PBEsol predicts that the (10-10) surface of Ga3PAs2 (P63mc) (3.4 Å film) has an ionization potential of 5.31 eV.
HSE06@PBE gives a (11-20)-oriented CuPt-ordered InP₀.₅As₀.₅ surface (R3m) (8.5 Å slab) an electron affinity of 3.79 eV.
PET-OMat-S (machine-learned potential) predicts that Fe2NiPt5 (I4/mmm) has a transverse speed of sound in a polycrystal of 2.366 km/s and an elastic Debye temperature of 322.1 K.
HSE06 predicts that ZrGeO4 (I41/a) has a computed smallest direct gap of 5.846 eV.
PBE predicts that Mn substituting for Fe (13-fold site) in Fe2P (P4/nmm) (12.5% Mn) has a lattice constant a of 3.461 Å, a lattice constant c of 5.760 Å, a mean distance from the doped site to its nearest neighbour of 2.237 Å and a change in volume per atom of 0.732 %.
r²SCAN gives Zn₄CaSrP₄ (P-1) a computed widest gap near the Fermi level of 1.100 eV and a computed gap between filled and empty levels of 1.100 eV.
LAK gives Al substituting for Pb (next to 3 Se and 3 Te) in Pb4SSeTe2 (R3m) (6.25% Al) a computed widest gap near the Fermi level of 0.648 eV and a computed gap between filled and empty levels of 0.000 eV.
r2SCAN+D3(BJ) predicts that the Bi_Sn defect in SnTiS₂Te₂ (P3m1) (1/4 substitution) has a density of states within about 0.4 eV of the Fermi level of 0.352 states/eV per atom.